Calculated properties

Task: estimate the DFT (r2SCAN) result for F5 Mg1 Sb1 [Immm].
Answer: ΔHf -2.94 eV per atom